First-principles data

The etch step (*O)Si(OH)3 + H2O(g) → *OH + Si(OH)4(g) (H2O breaking the last Si-O back bond; once the site has reacted with 2 H2O) on α-quartz SiO2(10-10) at 7.6 vicinal silanol groups/nm² (1.31 nm² cell) was studied in transition-state theory on HSE06-D3(BJ)//r2SCAN+rVV10 with a CCSD(T) cluster correction (remark: r2SCAN+rVV10 missed its lab check on barriers), where its common logarithm of the rate in s⁻¹ per empty site for crossing the barrier from the gas at 1 Torr and 25 °C equals -12.8, its common logarithm of the rate in s⁻¹ per empty site for crossing the barrier from the gas at 1 Torr and 250 °C equals -6.4, its common logarithm of the rate in s⁻¹ per empty site for crossing the barrier from the gas at 1 Torr and 600 °C equals -2.9, its base-10 logarithm of the first-order rate constant in s⁻¹ for reaction of the adsorbed reactant at 25 °C equals -12.7, its base-10 logarithm of the first-order rate constant in s⁻¹ for reaction of the adsorbed reactant at 250 °C equals -1.5 and its base-10 logarithm of the first-order rate constant in s⁻¹ for reaction of the adsorbed reactant at 600 °C equals 4.5.